* BaCaZn [P4/nmm]: HSE average volume per atom 37.7 Å³/atom
* BaSnN2 (barium tin nitride) [I-42d, #122]: rev-vdW-DF2 average volume per atom 19.0 Å³/atom